Computed values

1. ordered Mg0.375Zn0.625O (space group Pm), Pm-ordered, unlike-pair fraction 46%: PBEsol mean atomic volume 11.9 Å³ per atom
2. Mg3Bi2 (space group Pn-3m): LDA mean atomic volume 30.8 Å³ per atom
3. RuFe (space group Cmmm): LDA mean atomic volume 12.2 Å³ per atom
4. TiNbMo2 (space group Imm2), -0.8% uniaxial strain parallel to [100]: PET-OMat-S (machine-learned potential) mean atomic volume 16.4 Å³ per atom
5. ordered ZnSn0.5Ge0.5O3 (space group R3), pressure: 4 GPa: rigid-ion Morse (force field) mean atomic volume 10.2 Å³ per atom
6. TaSiC2 (space group P63mc), +0.75% biaxial strain parallel to (0001): PET-MAD-S 1.6 (machine-learned potential) mean atomic volume 12.4 Å³ per atom
7. FeCoNi2B4 (space group Pmm2): PBE mean atomic volume 8.0 Å³ per atom
8. GeNiSi (space group F-43m), -1% biaxial strain parallel to (001): PBE mean atomic volume 14.7 Å³ per atom
9. Pt2GeSi (space group Pmc21): MACE-MPA-0 (machine-learned potential) mean atomic volume 16.0 Å³ per atom
10. GaBNSb (space group P3m1): PBE+D4 mean atomic volume 15.2 Å³ per atom
11. InNa3O2 (space group Pmmm): r²SCAN mean atomic volume 17.0 Å³ per atom
12. Zn3TlPAs2 (space group P-6m2), -0.5% biaxial strain in the (0001) plane: PBEsol mean atomic volume 20.9 Å³ per atom